Calculated properties

compound; space group; system; functional; result
Ba(C₂H₂O₄)(C₂O₄)·2H₂O; C2/c, no. 15; -; r²SCAN+rVV10; energy spacing of the two uppermost valence bands 0.00 eV
Pt12Zn3Ge; P4/mmm; -; r2SCAN meta-GGA; average volume per atom 14.9 Å³ per atom
Nb₄C₃S; P6₃/mmc, no. 194; -; r2SCAN meta-GGA; "average volume of niobium atoms by Bader partitioning 11.5 Å^3; average volume of carbon atoms by Bader partitioning 11.7 Å^3; average volume of sulfur atoms by Bader partitioning 18.3 Å^3"
Y3Ir2Sn3; Cmcm; 119Sn Mössbauer spectrum; r2SCAN meta-GGA; ⟨δ⟩ relative to CaSnO₃ or SnO₂ 1.66 mm/s
K₂PbCeS₄; P2/m, no. 10; -; r²SCAN+rVV10 shifted to the HSE06 gap; "RI at 589 nm (close to the ab-plane normal) 2.38; real part of the refractive index for E ∥ b at 589 nm 2.87; refractive index n at 5° from [100] (λ = 589 nm) 3.33"
YScMgAg; F4̄3m, no. 216; -; r2SCAN meta-GGA; "Drude plasma frequency 4.15 eV; root-mean-square Fermi velocity 4.17 ×10⁵ m/s; product of resistivity and mean free path 12.4 ×10⁻¹⁶ Ω m²"
Pt₅S₄; P2₁/c, no. 14; -; r2SCAN meta-GGA; "elastic stiffness constant C11 287 GPa; elastic stiffness constant C12 155 GPa; elastic stiffness constant C13 97.3 GPa; elastic stiffness constant C22 209 GPa; elastic stiffness constant C23 124 GPa; elastic stiffness constant C33 237 GPa"
Sc₆IrAl₅; Cmmm, no. 65; -; r2SCAN meta-GGA; "N(E_F) with SOC 0.31 per eV per atom; SOC-corrected cohesive energy 4.61 eV/atom"